* SrV(PO4)2 [C2/m, No. 12]: r²SCAN+U b-axis hole effective mass 3.3 m_e, effective hole mass 9° away from the [10−1] direction 41 m_e
* K2NaInP2 [Ibam, No. 72]: r²SCAN+rVV10 a-axis hole mass m_h,a 0.68 m_e, hole effective mass along the c axis 1.6 m_e
* CdBe4Te5 [I-4m2, No. 119]: r²SCAN+rVV10 hole effective mass m_h* in the (001) plane 0.51 m_e, hole effective mass along the c axis 0.81 m_e
* K3BiP2S8 [P212121]: r²SCAN+rVV10 a-axis hole mass m_h,a 0.50 m_e, b-axis hole effective mass 6.7 m_e
* Ag2PbSnCl6 [R3, No. 146]: r²SCAN+rVV10 hole effective mass m_h* in the (001) plane 2.7 m_e, hole effective mass along the c axis 2.2 m_e
* V(C4O4)(OH)·3H2O [P-1, No. 2]: r²SCAN+U+rVV10 effective hole mass 10° away from the [10−1] direction 2.4 m_e, effective hole mass 12° away from the [111] direction 7.3 m_e, effective hole mass 18° away from the [1−10] direction 35 m_e
* aluminum monosulfide (AlS) [C2/m, No. 12]: r²SCAN+rVV10 a-axis hole mass m_h,a 0.58 m_e, b-axis hole effective mass 1.6 m_e
* hilgardite-3A (Ca2B5O9Cl·H2O): DFT-r2SCAN m_h* (5° from b) 8.5 m_e, m* of holes at 18° from the c-axis 22 m_e
* TlPuSbO6 [Cm]: DFT-r2SCAN b-axis hole effective mass 6.9 m_e, valence-band hole effective mass at an angle of 20° to the reciprocal axis c* 13 m_e
* Cs2SrPa2O7 [I4/mmm, No. 139]: DFT-r2SCAN hole effective mass m_h* in the (001) plane 3.7 m_e, hole effective mass along the c axis 1.1 m_e
* AuV2S4 [Imm2]: DFT-r2SCAN hole effective mass along the c axis 2.2 m_e, a-axis hole mass m_h,a 5.8 m_e, b-axis hole effective mass 8.9 m_e
* MnTiGeO6 [P42nm, No. 102]: r²SCAN+U hole effective mass m_h* in the (001) plane 1.5 m_e, hole effective mass along the c axis 2.2 m_e
* K4Tc2OCl10 [I4/mmm, No. 139]: r²SCAN+rVV10 hole effective mass m_h* in the (001) plane 7.6 m_e, hole effective mass along the c axis 2.6 m_e
* Ca3CdBr8 [R-3m, No. 166]: r²SCAN+rVV10 hole effective mass m_h* in the (001) plane 4.0 m_e, hole effective mass along the c axis 0.84 m_e
* germanium monoxide (GeO) [P212121, No. 19]: DFT-r2SCAN b-axis hole effective mass 0.57 m_e, a-axis hole mass m_h,a 1.4 m_e, hole effective mass along the c axis 2.0 m_e
* lanthanum bromide (LaBr3) [Cmcm, No. 63]: r²SCAN+rVV10 hole effective mass along the c axis 0.42 m_e, a-axis hole mass m_h,a 1.7 m_e, b-axis hole effective mass 2.8 m_e
* Ag2MnPuO6 [R-3]: DFT-r2SCAN hole effective mass m_h* in the (001) plane 4.1 m_e, hole effective mass along the c axis 3.4 m_e
* NASICON-type cesium zirconium phosphate: DFT-r2SCAN hole effective mass m_h* in the (001) plane 8.1 m_e, hole effective mass along the c axis 7.7 m_e
* Cs4P3 [Cmcm, No. 63]: r²SCAN+rVV10 a-axis hole mass m_h,a 3.0 m_e, hole effective mass along the c axis 3.1 m_e, b-axis hole effective mass 6.2 m_e
* Sr2(OH)2IBr [Cm, No. 8]: DFT-r2SCAN b-axis hole effective mass 0.52 m_e, m_h at 4° to [100] 15 m_e
* NaBaCrCl6 [P312, No. 149]: r²SCAN+U+rVV10 hole effective mass m_h* in the (001) plane 11 m_e, hole effective mass along the c axis 9.2 m_e
* RbLi2TaSe4 [Ama2, No. 40]: r²SCAN+rVV10 b-axis hole effective mass 1.1 m_e, a-axis hole mass m_h,a 1.1 m_e, hole effective mass along the c axis 1.7 m_e
* BaCaTe2 [R3m, No. 160]: r²SCAN+rVV10 hole effective mass m_h* in the (001) plane 1.1 m_e, hole effective mass along the c axis 0.19 m_e
* (NH4)2Cd3(SO4)3(OH)2·2H2O [Cmc21]: r²SCAN+rVV10 hole effective mass along the c axis 7.5 m_e, b-axis hole effective mass 20 m_e, a-axis hole mass m_h,a 24 m_e